{"compound": "Ti2CuGe", "space_group": "P4/mmm, #123", "method": "HSE12s", "remark": "without LO-TO splitting", "highest-frequency Γ mode without LO–TO splitting [cm⁻¹]": 335}